Simulation summary

r²SCAN gives intermetallic Ba2PdAg (space group P21/m) an unscreened free-carrier plasma energy ħω_p of 3.51 eV, an unscreened plasma energy (minimum over polarisation directions) of 3.12 eV, an energy of the lowest-lying plasmon of 5.57 eV, a percentage of solar radiation absorbed by an opaque slab of 52 %, a T_lum (film thickness 10 nm) of 40 % and an energy width ΔE of the hyperbolic window of 0.00 eV.
r²SCAN gives intermetallic La2Ru2Zn15 (space group R-3m) an unscreened free-carrier plasma energy ħω_p of 2.70 eV, an unscreened plasma energy (minimum over polarisation directions) of 2.32 eV, an energy of the lowest-lying plasmon of 13.75 eV, a LSPR quality factor −ε′/ε″ (λ = 633 nm) of 0.45, a percentage of solar radiation absorbed by an opaque slab of 34 % and a T_lum (film thickness 10 nm) of 21 %.
r²SCAN predicts that intermetallic ScCoNiSn (space group F-43m) has an unscreened free-carrier plasma energy ħω_p of 3.29 eV, an energy of the lowest-lying plasmon of 14.62 eV, a percentage of solar radiation absorbed by an opaque slab of 52 %, a T_lum (film thickness 10 nm) of 24 % and an average imaginary part of the interband relative permittivity (800–2500 nm) of 10.
r²SCAN predicts that IrPdZnGa (space group P4mm) has an unscreened free-carrier plasma energy ħω_p of 5.64 eV, an unscreened plasma energy (minimum over polarisation directions) of 4.93 eV, an energy of the lowest-lying plasmon of 19.16 eV, a LSPR quality factor −ε′/ε″ (λ = 633 nm) of 0.21, a percentage of solar radiation absorbed by an opaque slab of 44 % and a T_lum (film thickness 10 nm) of 33 %.
r²SCAN gives Y2AsSe (space group P4/mmm) an unscreened free-carrier plasma energy ħω_p of 4.84 eV, an energy of the lowest-lying plasmon of 16.69 eV, a percentage of solar radiation absorbed by an opaque slab of 54 %, a T_lum (film thickness 10 nm) of 67 %, an energy width ΔE of the hyperbolic window of 0.00 eV and an average imaginary part of the interband relative permittivity (800–2500 nm) of 2.4.
r²SCAN predicts that intermetallic Mg3Cu5 (space group P4/mmm) has an unscreened free-carrier plasma energy ħω_p of 7.99 eV, an energy of the lowest-lying plasmon of 12.85 eV, a LSPR quality factor −ε′/ε″ (λ = 633 nm) of 2.0, a percentage of solar radiation absorbed by an opaque slab of 19 %, a T_lum (film thickness 10 nm) of 38 % and an energy width ΔE of the hyperbolic window of 0.00 eV.
r²SCAN gives ordered BaMg0.25Zn0.75 (space group P4/mmm) an unscreened free-carrier plasma energy ħω_p of 4.15 eV, an unscreened plasma energy (minimum over polarisation directions) of 3.96 eV, an energy of the lowest-lying plasmon of 8.13 eV, a LSPR quality factor −ε′/ε″ (λ = 633 nm) of 0.10, a percentage of solar radiation absorbed by an opaque slab of 38 % and a T_lum (film thickness 10 nm) of 33 %.
r²SCAN predicts that lanthanum rhodium iridium germanide (LaRhIrGe2) (space group I-4m2) has an unscreened free-carrier plasma energy ħω_p of 4.02 eV, an unscreened plasma energy (minimum over polarisation directions) of 3.04 eV, an energy of the lowest-lying plasmon of 14.79 eV, a percentage of solar radiation absorbed by an opaque slab of 48 %, a T_lum (film thickness 10 nm) of 29 % and an energy width ΔE of the hyperbolic window of 0.00 eV.